HfTaO4 in C2/m; DFT-PBEsol; ΔEf: -3.07 eV atom⁻¹